Calculated properties

| Compound | Space group | System | Theory | Remark | Result |
|---|---|---|---|---|---|
| Al-doped wurtzite Ga0.75Sc0.25N with Al on 8.33% of cation sites | - | fully relaxed, one Ga32Sc12Al4N48 SQS, lowest unconstrained polarization switching pathway found for 48 f.u. | r2SCAN+rVV10 | - | V/N_cation at the transition state 24.27 Å³; c/a (TS) 1.592; calculated bandgap (at the transition state) 2.6 eV |
| Si0.5Ge0.5(100) (2×1) reconstruction with one Cl on each atom of the dimers | - | etch step Cl(g) → Cl (on its neighbour Si), with the surface's Ge-Si parted (the first reaction of Cl• near the Ge-Si dimer bond of (*Si)2(*SiCl)GeCl), starting geometry around one Si atom: Si-Cl bond of 2.04 Å, Si-Ge bonds of 2.38, 2.39 and 2.46 Å, in a cell of 1.22 nm² | r2SCAN+rVV10 | a structure isn't fully relaxed; its electronic state is in doubt; one random arrangement of the alloy; without the halogen atom's spin-orbit coupling | zero-point energy correction to the reaction energy, from separated reactants to product 0.02 eV |
| amorphous HfO2 film surface with an areal OH density of 6.7/nm² | - | reaction O-[C6H11]* + Ru(EtCp)2 → O-Ru(EtCp)* + [C6H11]EtCp (Ru(EtCp)2 = bis(ethylcyclopentadienyl)ruthenium) at a full inhibitor layer of 3-hexyne (bound by hexyne + H* → C6H11*; 2.5 per nm²), less one molecule per cell,, 1.19 nm² periodic slab, gas held at 10 Pa | transition-state theory on HSE06-D3(BJ)//r2SCAN+rVV10 | not checked against measurements; crowded by its periodic images; one patch of a glass that a learned potential made; with estimated vibrations | decadic logarithm of the rate coefficient in s⁻¹ for reaction out of the adsorbed state at 250 °C -24.0 |
| the gas-phase dissociative ionization e⁻ + Mg(OH)(OEt) → Mg(OEt) + OH⁺ + 2 e⁻ | - | - | PBE0-D3(BJ)//ωB97X-D3(BJ) | not checked against measurements | thermochemical onset at 0 K 17.33 eV |
| NEt3 adsorbed on α-cristobalite SiO2(101) with 4.9 single silanols per nm² | - | molecularly adsorbed at 0.61 per nm² | r2SCAN+rVV10 | - | closest H···N hydrogen-bonding contact, surface O-H as donor 1.51 Å; largest change in carbon-nitrogen bond length on adsorption 0.021 Å |
| In2O3 in the amorphous phase | - | In atom (bonded to 6 O; 3.88 Å from the defect) at an O vacancy holding one H (charge -1; as H on metal; the missing O was bonded to 3 In; nearest metals In at 1.4 Å, In at 1.9 Å, In at 2.3 Å, In at 3.1 Å and In at 3.8 Å) | LAK on r2SCAN geometries | such values missed their lab check, which had only other elements; a learned potential made the glass; metals trap two of the electrons, and in HSE06 such forms are almost never as stable as charge +1; the sign means little, as η is near 1 | quadrupole coupling constant C_Q of ¹¹⁵In 152 MHz |
| wurtzite GaN | - | gallium–nitrogen divacancy, total magnetization (μB): 1 for q = -1, 0 for q = -2 | HSE06 hybrid DFT | - | transition level ε(-1/-2) measured from the VBM 1.81 eV; transition level ε(-1/-2) measured down from the CBM 1.40 eV |
| Si–Cl bond cleavage by F⁻ in Si(SiH3)3–Cl (a cluster model of halogen-etched silicon) in aqueous solution | - | extra explicit waters: 3, etchant: 1 M, mechanism: associative | ωB97M-V/C-PCM//B3LYP-D4 | this method missed its lab check; rough, as its top isn't a saddle | Gibbs free energy barrier at 25 °C (largest rise from the reactants or any preceding minimum) 34.8 kJ/mol; per-bond log10 TST rate (rate in s⁻¹) for 1 M etchant at T = 25 °C 6.7 |
| bare, unpassivated NiSi(010) (space group No. 62, Pnma setting, b shortest) | - | Pt atom (in C8H13Pt; bonded to 7 C, and to Si of the surface) of reacted Pt(MeCp)Me3 (split into C8H13Pt (on Si) and CH3 (on Si)), adsorbed at a surface density of 0.89 × 10¹⁴ per cm² | r2SCAN+rVV10 | the thin slab distorts; the surface is metastable, as it has a lower form; other products may be lower | shortest Pt–C bond length 2.06 Å; Pt-C bond length (max) 2.42 Å; length of the Pt-Si bond to the substrate 2.37 Å; perpendicular height above the outermost heavy atom of the adsorbate-free substrate 2.6 Å |
| gas-phase dissociative electron attachment e⁻ + Hf(NMe2)3(NEtMe) → Hf(NMe2)2(NEtMe)⁻ + NMe2 | - | - | B2GP-PLYP-D3(BJ)//ωB97X-D3(BJ) | not checked against measurements | thermochemical onset at 0 K 4.03 eV |
| second transition state in the aqueous cleavage of the Si-H bond of Si(OSiH3)2(SiH3)-H (a cluster model of silicon's native oxide) by OH⁻ | - | 3 further explicit waters, etchant at 1 mol/L, associative path; at this point: Si-H breaks and 2 H transfers | ωB97M-V/SMD//B3LYP-D4 | - | WBI(Si–H_leaving) 0.07; q_IAO(central Si) 1.49 e; IAO atomic charge on the departing H atom -0.47 e |
| clean cobalt (0001) versus OH-terminated amorphous SiO2 (4.1 OH/nm²) | - | initial uptake of tricarbonyl(trimethylenemethane)ruthenium after the inhibitor ethanol (100 Pa; a layer with a one-molecule gap in each cell wherever it stays), precursor pressure of 10 Pa | transition-state theory on r2SCAN+rVV10 (no better than guessing on published processes) | this method missed its lab check on sticking probabilities; first steps on ideal surfaces, not a film's selectivity; one patch of a glass that a learned potential made; the reference surface relaxed to a lower form; the slab has a lower form; this approach missed its lab check on selectivity; uptake on Co(0001) is rough | base-10 logarithm of the uptake rate on Co(0001) relative to SiO2 at 150 °C -4.5 |
| NH2/NH-terminated β-Si3N4(0001) (6.0 and 6.0 nm⁻², respectively) | - | etch step (*N)2(*NH)SiF + HCOOH(g) → (*N)2SiF(OCHO)···*NH2 (HCOOH adding across the Si-N back bond (to *NH)), 1.50 nm² surface cell | transition-state theory on HSE06-D3(BJ)//r2SCAN+rVV10 | r2SCAN+rVV10 missed its lab check on barriers; a lower path may exist | log10 of the reaction rate per free site (s⁻¹) from the gas at 1 Torr and 25 °C -8.9; log10 of the reaction rate per free site (s⁻¹) from the gas at 1 Torr and 250 °C -5.0; log10 of the reaction rate per free site (s⁻¹) from the gas at 1 Torr and 600 °C -2.8; log10 of the rate constant (s⁻¹) from the adsorbed state at 25 °C -8.2; log10 of the rate constant (s⁻¹) from the adsorbed state at 250 °C 0.3; log10 of the rate constant (s⁻¹) from the adsorbed state at 600 °C 4.7 |
| single Ni atom on suspended single-layer GaSe with one V_Se in the top face | - | adsorbed from below | r2SCAN+rVV10 | - | Bader partial charge of nickel 0.04 e; atomic moment of nickel by Hirshfeld analysis 0.00 Bohr magnetons; total magnetic moment 0 Bohr magnetons; closest Ni–Ga distance 2.34 Å; closest Ni–Se distance 2.35 Å |
| the Σ37 (610)[001] symmetric tilt grain boundary in CsCl-type RhAl | - | - | LAK + Landauer transport | the same calculation in r2SCAN missed its lab check on pure metals' clean boundaries | RA product 2.13 fΩ m²; mean electron reflectivity 48.8 %; Landauer conductance per unit cross-sectional area 0.2295 ×10¹⁵ S/m² |
| single Cu atom adsorbed at the B step edge (triangular microfacet) of Pt(111) | - | - | transition-state theory on PBEsol | the same calculation in r2SCAN+rVV10 missed its lab check on barriers; the prefactor is assumed, and may be tenfold off | frequency per pathway of exchange descent at the step edge at 25 °C 0.0076 s⁻¹; frequency per pathway of exchange descent at the step edge at 100 °C 6.3 s⁻¹; frequency per pathway of exchange descent at the step edge at 250 °C 13000 s⁻¹; frequency per pathway of exchange descent at the step edge at 400 °C 920000 s⁻¹ |
| a-In-Ga-O (cation ratio In:Ga = 1:2) | - | O atom (neighbours Ga at 1.80 Å (which has 4 O), Ga at 1.97 Å (5 O), In at 2.16 Å (6 O), In at 2.30 Å (5 O); 2.64 Å from the defect) at interstitial H (charge -1; as H on metal; nearest metals In at 1.9 Å, In at 1.9 Å, Ga at 2.7 Å, Ga at 2.8 Å and Ga at 3.3 Å) | r2SCAN ΔSCF | not checked against measurements; a learned potential made the glass; usually not the lowest form at this charge; without the cell's charged background, about 0.2 eV higher per unit of positive charge | ΔE_B(O 1s) with respect to the pristine-film O average 0.50 eV |
| Al(111) + 29.0 H/nm² (adsorbed on the bare surface) | - | reaction 1/2 H2(g) → H(surface), 0.83 nm² surface cell | rev-vdW-DF2//r2SCAN+rVV10 | r2SCAN+rVV10 missed its lab check; a rebuilt layer, which a real surface needn't reach | average ΔE of reaction over the coverage range from zero to the present coverage 0.05 eV; mean differential reaction energy over the coverage step from 21.8 per nm² to this coverage 0.03 eV |
| ZnGaInO4 | P2/m, monoclinic | iron dopant on a gallium site, Ga and Zn ordered in rows, charge +1, spin 2, about Cs symmetry, nucleus: O with 1 Fe at 1.83 Å and 2 Zn at 2.00 Å, 1.83 Å from the atom with the most spin | HSE06 hybrid DFT | - | isotropic part of the ¹⁷O hyperfine tensor -12.8 MHz; axial component of the ¹⁷O hyperfine tensor, (A∥ − A_iso)/2 1.07 MHz; spin-up minus spin-down electron count in the atom's Voronoi cell 0.155 electrons; PAW-sphere s spin population of the atom 0.006 electrons; p-orbital spin population in the atom's PAW sphere 0.122 electrons |
| the gas-phase dissociative electron attachment e⁻ + In(tBu)3 → In(tBu)2⁻ + tBu | - | - | PBE0-D3(BJ)//ωB97X-D3(BJ) | not checked against measurements | thermochemical onset at 0 K 0.55 eV |
| the gas-phase reaction VCl3I → VCl3 + I | - | - | ωB97M-V//PBE0-D3(BJ) | unsure, as CCSD(T) disagrees | bond dissociation energy at 298 K (as an enthalpy) 124.3 kJ/mol; Gibbs energy change on reaction at 298 K and 1 bar 85 kJ/mol; Gibbs energy change on reaction at 500 K and 1 bar 58 kJ/mol; Gibbs energy change on reaction at 700 K and 1 bar 31 kJ/mol |
| bare monoclinic WO3(001) substrate | - | ordered monolayer of the thiol C2H6S (R-SH → RS* + H*, R = ethyl, H* on a surface anion) | BEEF-vdW on rev-vdW-DF2 geometries | not checked against measurements; a small difference, which magnifies errors; at one density or more, protons moved, so the layer isn't quite the equation's product | differential reaction energy per molecule from 1.84 to 3.69 molecules/nm² (negative = favorable) -0.7 eV |
| interstitial O2 molecule in amorphous In-Ga-Zn oxide (In:Ga:Zn = 1:4:1) | - | charge state 0, triplet O2, neither O atom bonded to a metal | r2SCAN meta-GGA | a learned potential made the glass | d_O–O 1.212 Å; highest local vibrational mode frequency of the defect (harmonic, frozen host) 1532 cm⁻¹; mean Bader charge on those oxygen atoms -0.07 e |
| Mo | Im-3m, cubic | random distribution of interstitial nitrogen, concentration of 3.0 per 100 host sites, no thermal vibrations, isotropic average | r2SCAN + Kubo-Greenwood on PBEsol geometries | not checked against measurements | residual (zero-temperature) resistivity 20.1 μΩ·cm; concentration-normalised residual resistivity of the defects 6.7 μΩ cm per % of sites |